When the band of the rock of CH3 bonded to C (mixed with the Si-O stretch of O bonded to Mo and Si; Mo-O stretch of O bonded to Mo and Si; the lower in wavenumber of 2 such; one mode per cell) at the reacting site after the step O-MoCl4* + AlEt3 → O-MoEtCl3* + AlEt2Cl (earlier: MoCl5 binds at O-H and loses Cl as HCl) on (101)-oriented alpha-cristobalite SiO2 with 4.9 Q3 Si-OH surface sites per nm² (computational cell 1.6 nm² in area) is calculated with rev-vdW-DF2 (remark: such values missed their lab check in r2SCAN+rVV10; the product may have lower forms), the harmonic frequency is 889 cm⁻¹.